Computed values

We ran PBEsol+D3 on InGaAl4As6 (Cm) (remark: doubtful: it includes the strain energy of another functional's geometry) and found that its formation enthalpy is -0.4 eV atom⁻¹.

We ran HSE06 hybrid DFT on monoclinic Pt7Ag4 (C2/m, no. 12) (remark: doubtful: it includes the strain energy of another functional's geometry) and found that its formation enthalpy is 0.0 eV atom⁻¹.

We ran AM05 on MgIrP (P-62m) and found that its formation enthalpy is -0.6 eV atom⁻¹.

When VNbO4 (C2/m) is calculated with r2SCAN meta-GGA, the formation enthalpy is -2.8 eV atom⁻¹.